Within DFT (PBEsol), the band of the torsion of OH bonded to Si (mixed with the bend of OH bonded to In; one mode per cell) at the reacting site before the step In-O-H* + HfCl4 → In-O-HfCl3* + HCl (earlier: InMe3 binds at O-H and loses Me as CH4, then H2O replaces the grafted group's Me with OH, releasing CH4 (twice)) on α-cristobalite SiO2(101) with 4.9 single silanols per nm² (1.6 nm² cell) (remark: not checked against measurements; less sure, as it couples to atoms that were held; rough, from few k-points) is found to have an IR band intensity per simulation cell (sum over both field directions parallel to the surface) of 55 km/mol.